With LAK on r2SCAN geometries, we obtain for InAlP₂:Cd (P-4m2, 12.5% of In sites, [Cd] = 1.4×10²¹ cm⁻³) (periodically doped ordered alloy, neutral impurities, r2SCAN cell parameters from before doping, excluding SOC) (remark: the same calculation in HSE06 missed its lab check) a c-axis optical effective mass of the pure host with the Fermi level rigidly shifted to give the same hole density of 0.758 m_0 and an optical effective mass perpendicular to the c axis of the undoped host in the rigid-band approximation at the same hole concentration of 0.720 m_0.
Calculations on crystalline InGaZnO₄ (R3m) containing 7.7×10²⁰ cm⁻³ of substitutional Sc on 6.25% of the Zn positions (Ga and Zn on separate crystal planes, periodically arranged neutral dopants, cell fixed to the undoped r2SCAN one, spin-orbit interaction omitted) with LAK on r2SCAN geometries (remark: the same calculation in HSE06 missed its lab check) yield a rigid-band optical mass m*_opt along c of the undoped crystal at matched electron density of 0.400 m_0 and a m_opt,⊥c (undoped host, RBA, matched electron concentration) of 0.391 m_0.
With HSE06 on r2SCAN+rVV10 geometries, we obtain for 2H-MoS2 (P63/mmc) with V on 3.12% of the Mo sites (5.8×10²⁰ cm⁻³) (bulk layered crystal, periodic array of neutral dopants, at the undoped r2SCAN+rVV10 lattice, no spin-orbit coupling) (remark: this method missed its lab check) a c-axis optical effective mass of the pure host with the Fermi level rigidly shifted to give the same hole density of 1.02 m_0 and an optical effective mass perpendicular to the c axis of the undoped host in the rigid-band approximation at the same hole concentration of 0.711 m_0.
Calculations on substitutionally Sb-doped Zn₂SnO₄ (P₄₁₂₂) (12.5% of Sn sites, 1.5×10²¹ cm⁻³) (periodically repeated neutral dopants, lattice constants fixed at the undoped r2SCAN values, no SOC) with r2SCAN (remark: the same calculation in HSE06 missed its lab check) yield a rigid-band optical mass m*_opt along c of the undoped crystal at matched electron density of 0.465 m_0 and a m_opt,⊥c (undoped host, RBA, matched electron concentration) of 0.474 m_0.
Calculations on α-Ga2O3 (R-3c) with Nb on 6.25% of the Ga sites (2.6×10²¹ cm⁻³) (periodic array of neutral dopants, at the undoped r2SCAN lattice, no spin-orbit coupling) with r2SCAN (remark: the same calculation in HSE06 missed its lab check; dopant states pin the Fermi level, so the carrier count is an estimate) yield a rigid-band optical mass m*_opt along c of the undoped crystal at matched electron density of 0.283 m_0 and a m_opt,⊥c (undoped host, RBA, matched electron concentration) of 0.274 m_0.